crystal; symmetry; expt.; theory; result
Lu2BiZrO4; P4/mmm; -; r2SCANh; calculated density 9.44 g/cm³
BaFeSi2O6; No. 87; -; r2SCAN+U; "calculated density 4.01 g/cm³; energy relative to competing phases 3 meV atom⁻¹"
KBa3Nd2Zn12; No. 44; -; r²SCAN; "calculated density 5.64 g/cm³; energy relative to competing phases 62 meV atom⁻¹; density of states at the Fermi energy 0.65 per eV per atom"
NpZrCN; No. 129; -; r²SCAN; "calculated density 10.41 g/cm³; energy relative to competing phases 14 meV atom⁻¹; cohesive energy per atom 6.88 eV per atom; density of states at the Fermi energy 0.56 per eV per atom"
MgCN2; I-42d; -; GGA-PBE; "calculated density 3.43 g/cm³; energy relative to competing phases 537 meV atom⁻¹; cohesive energy per atom 5.04 eV per atom"
TlZn3GaO6; No. 160; -; r2SCAN+rVV10; "calculated density 7.12 g/cm³; energy relative to competing phases 29 meV atom⁻¹; cohesive energy per atom 4.08 eV per atom"
orthorhombic SrPbO3; Pnma; density 7.828 g/cm³ (perovskite, from unit-cell volume); r²SCAN; "calculated density 7.71 g/cm³; energy relative to competing phases -23 meV atom⁻¹; cohesive energy per atom 4.56 eV per atom"
Rb2BeCo2O4; No. 134; -; r²SCAN; "calculated density 4.47 g/cm³; cohesive energy per atom 4.49 eV per atom"
NaMnSbO4; No. 129; -; r2SCAN+U; "calculated density 4.89 g/cm³; energy relative to competing phases 141 meV atom⁻¹"
CdMn4O5; No. 82; -; PBE+U; calculated density 4.73 g/cm³
LaCuSe2; No. 14; density 6.65 g/cm³ (monoclinic, X-ray); r2SCAN+rVV10; "calculated density 6.52 g/cm³; energy relative to competing phases -13 meV atom⁻¹; cohesive energy per atom 4.99 eV per atom"
ScNi2Si2; No. 139; -; r²SCAN; "calculated density 5.29 g/cm³; energy relative to competing phases -47 meV atom⁻¹; cohesive energy per atom 5.34 eV per atom; density of states at the Fermi energy 0.68 per eV per atom"
UPt2Si2; P4/nmm; -; r²SCAN; "calculated density 12.97 g/cm³; energy relative to competing phases -104 meV atom⁻¹; cohesive energy per atom 6.21 eV per atom; density of states at the Fermi energy 0.48 per eV per atom"
HfIr3Si2; No. 164; -; r²SCAN; "calculated density 15.05 g/cm³; cohesive energy per atom 6.98 eV per atom; density of states at the Fermi energy 0.45 per eV per atom"
BiSb (bismuth antimonide); No. 160; BiSb (R-3m): density 8.392 g/cm³ (284.15 K, specific gravity of Bi-Sb alloy); r2SCAN+D4; "calculated density 8.21 g/cm³; energy relative to competing phases -9 meV atom⁻¹"
Rb2MnBr4; No. 139; -; r2SCAN+U; "calculated density 3.70 g/cm³; energy relative to competing phases 7 meV atom⁻¹"
ZrTa8Te; No. 129; -; GGA-PBE; "calculated density 13.89 g/cm³; cohesive energy per atom 7.46 eV per atom; density of states at the Fermi energy 1.21 per eV per atom"
LiCuMnS2; No. 11; -; r²SCAN; "calculated density 3.78 g/cm³; energy relative to competing phases 20 meV atom⁻¹; cohesive energy per atom 3.87 eV per atom"
Rb2AgRhI6; No. 225; -; r2SCAN+rVV10; "calculated density 5.28 g/cm³; energy relative to competing phases 72 meV atom⁻¹; cohesive energy per atom 2.76 eV per atom"
CsTiVF6; Imma; -; r²SCAN; calculated density 3.90 g/cm³
BaSr3S4; No. 139; -; r²SCAN; "calculated density 3.77 g/cm³; energy relative to competing phases 22 meV atom⁻¹; cohesive energy per atom 4.84 eV per atom"
CuNiO(PO4); No. 12; -; r²SCAN; "calculated density 4.32 g/cm³; energy relative to competing phases 28 meV atom⁻¹; cohesive energy per atom 4.82 eV per atom"
Tl4Ca3Mn2S7; P3m1; -; r²SCAN; "calculated density 5.05 g/cm³; energy relative to competing phases 24 meV atom⁻¹; cohesive energy per atom 3.95 eV per atom"
FeNiSi; Pnma; -; r²SCAN; "calculated density 6.93 g/cm³; energy relative to competing phases 24 meV atom⁻¹; cohesive energy per atom 5.02 eV per atom; density of states at the Fermi energy 0.33 per eV per atom"